{"formula": "(10-14)-oriented MoB2S4 surface", "sg": "P-6m2", "xc": "r2SCAN+rVV10", "remark": "may be polar", "surface formation energy [J/m2]": 1.2}
{"formula": "In3Sn", "sg": "Pm-3m", "xc": "r2SCAN", "spin polarization P of the electric current (P < 0 for minority spin) [%]": 0.00, "lowest Drude plasma frequency in any crystal direction [eV]": 9.93, "ω_p (maximum over directions) [eV]": 9.93, "ρλ [10⁻¹⁶ Ω m²]": 7.6, "(ρλ)_min (best transport axis) [10⁻¹⁶ Ω m²]": 7.6, "resistivity × electron MFP, worst axis [10⁻¹⁶ Ω m²]": 7.6}
{"formula": "BiB2S4", "sg": "P4/nnc", "xc": "r2SCAN", "enthalpy of formation [eV atom⁻¹]": -0.5}
{"formula": "PrSb3S6", "sg": "P2_1/m", "xc": "at 0 K, the Pockels tensor", "maximum clamped Pockels coefficient r^S [pm/V]": 0.00, "n³r^S/ε in the optimum orientation (ε ∥ applied field) [pm/V]": 0.00, "max. n³r^S [pm/V]": 0.00}
{"formula": "Bi2ZrO4F2", "sg": "Aea2", "xc": "HSE06", "net magnetization [μB/atom]": 0.0}
{"formula": "KCu2Se2", "sg": "I4/mmm", "case": "(001) surface", "xc": "r2SCAN+rVV10", "work function [eV]": 2.0}
{"formula": "Be2B2O5", "sg": "Pbcn", "xc": "r2SCAN", "modulus of rigidity [GPa]": 151, "Young's modulus [GPa]": 355}
{"formula": "PON", "sg": "I41/a", "xc": "r2SCAN", "direction-averaged CLTE at 300 K (full QHA with r2SCAN) [ppm/K]": 5.2, "absolute ratio of negative- to positive-Grüneisen mode contributions to thermal expansion at 300 K, calculated with r²SCAN [%]": 25}
{"formula": "NaLi4F5", "sg": "Immm", "xc": "r2SCAN", "net magnetization [μB/atom]": 0.0}
{"formula": "CsHgSbTe3", "sg": "Pbca", "xc": "r2SCAN", "net magnetization [μB/atom]": 0.0}
{"formula": "GeS2 (germanium disulfide)", "sg": "Cmc2_1", "experiment": "GeS2 (amorphous): shear modulus 8.9 GPa, Young's modulus 20 GPa", "xc": "r2SCAN+rVV10", "modulus of rigidity [GPa]": 13, "Young's modulus [GPa]": 33}
{"formula": "BiCoRh2O5", "sg": "Cmcm", "xc": "Meep, on r2SCAN+U", "WGP extinction ratio at 365 nm [dB]": 16.3, "365 nm transmittance as a wire-grid polarizer [%]": 70}
{"formula": "Fe2GeO5", "sg": "Imm2", "case": "temperature: 300", "xc": "Boltzmann equation in PET-OMat, on a structure that the potential relaxed and DFT didn't", "direction-averaged lattice thermal conductivity at 300 K from the phonon BTE with a machine-learning interatomic potential [W/m·K]": 14.93, "MLIP-BTE lattice thermal conductivity κ_L in the best-conducting direction at 300 K [W/m·K]": 27.40, "min. principal κ_L (300 K, BTE, MLIP) [W/m·K]": 8.68, "κ_L,max/κ_L,min at 300 K (MLIP, BTE)": 3.16, "MLIP-BTE average κ_lat at 300 K with no isotope scattering [W/m·K]": 15.23, "average fractional linewidth Γ/ω at T = 300 K from the phonon BTE with an ML potential [%]": 1.49}
{"formula": "K3CuSn4", "sg": "Pmmn", "case": "carriers: holes, per-atom: 0.05", "xc": "r2SCAN", "superconducting T_c at 0.05 holes/atom (r2SCAN) [K]": 4.7, "superconducting critical temperature T_c at a hole doping of 0.05 per atom (anisotropic theory, r2SCAN) [K]": 4.8, "e-ph coupling parameter for 0.05 doped holes per atom using the r²SCAN functional": 1.00, "logarithmic average phonon frequency ω_log at 0.05 holes per atom in r2SCAN [meV]": 5.8}
{"formula": "Na3LiMg4Al2(PO4)6", "sg": "C2", "xc": "HSE06", "calculated energy band gap [eV]": 7.0}
{"formula": "K3SrSi8", "sg": "P6/mmm", "xc": "r2SCAN", "smallest principal value of ħω_p [eV]": 1.87, "second-highest principal plasma energy divided by the highest": 1, "fraction of incident solar radiation absorbed by a flat surface [%]": 50, "light transmittance τ_v of a layer of thickness 10 nm under daylight illumination [%]": 87, "−Re(ε)/Im(ε) at a wavelength of 633 nm": 0.00, "spectral reflectance at 633 nm [%]": 43}